Calculated properties

## Q³ α-cristobalite SiO2(101) surface (4.9 SiOH nm⁻²), band of the O-H stretch of weakly hydrogen-bonded OH bonded to Si (one mode per cell) at the reacting site before the step O-Ru(C5H5)(CO)2* + H2O → O-Ru(OH)(CO)2* + CpH (earlier: RuCpEt(CO)2 binds at O-H and loses Et as C2H6), lateral cell size 1.6 nm²
rev-vdW-DF2 results
remark: not checked against measurements
surface-normal component of the infrared intensity per cell: 54 km/mol